First-principles data

CsPuGeS3 (space group #11); r2SCAN+rVV10; hole mass (along b): 5.2 m_e; hole mass (along [101]): 49 m_e
Ac3O4Br (space group #63); r2SCAN meta-GGA; hole mass (along b): 1.9 m_e; hole mass (along c): 2.7 m_e; hole mass (along a): 13 m_e
Na4Pa3NpN8 (space group #166); r2SCAN meta-GGA; hole mass (in the ab plane): 4.1 m_e; hole mass (along c): 6.5 m_e
K2CaCl4 (space group Pbam); r2SCAN+rVV10; hole mass (along b): 2.3 m_e; hole mass (along c): 3.2 m_e; hole mass (along a): 5.4 m_e
Rb3UNp3S8 (space group #166); r2SCAN+rVV10; hole mass (in the ab plane): 0.87 m_e; hole mass (along c): 25 m_e
Ca2BiInO6 (space group R-3); r2SCAN meta-GGA; hole mass (in the ab plane): 2.5 m_e; hole mass (along c): 2.8 m_e
PuVF6 (space group #2); r2SCAN+U; hole mass (at 14° from [11−1]): 36 m_e
Ba4TiSn3Si12O36 (space group #149); r2SCAN meta-GGA; hole mass (in the ab plane): 7.2 m_e; hole mass (along c): 6.8 m_e
GaAlS3 (space group #11); r2SCAN+rVV10; hole mass (at 7° from a): 0.47 m_e; hole mass (at 7° from the normal to the ab plane): 3.3 m_e; hole mass (along b): 5.5 m_e
Rb2PdH4 (space group #136); r2SCAN meta-GGA; hole mass (in the ab plane): 12 m_e; hole mass (along c): 13 m_e
BaDyFe2O5 (space group Pmma); r2SCAN+U; hole mass (along a): 3.2 m_e; hole mass (along c): 41 m_e
TiP2S8 (space group #118); r2SCAN+rVV10; hole mass (along c): 0.89 m_e
Ca5V3O12F (space group #2); r2SCAN meta-GGA; hole mass (at 18° from a): 9.4 m_e; hole mass (at 23° from [011]): 11 m_e; hole mass (at 15° from c): 18 m_e
K2Cr2O7 (space group P-1); r2SCAN meta-GGA; hole mass (at 2° from the normal to the bc plane): 16 m_e
Na3BaCa2BiSb2 (space group #38); r2SCAN+rVV10; hole mass (along a): 0.24 m_e; hole mass (along b): 1.9 m_e; hole mass (along c): 2.2 m_e
Ga2Te2Se (space group #9); r2SCAN+rVV10; hole mass (at 10° from c): 0.22 m_e; hole mass (at 10° from the normal to the bc plane): 1.2 m_e; hole mass (along b): 3.3 m_e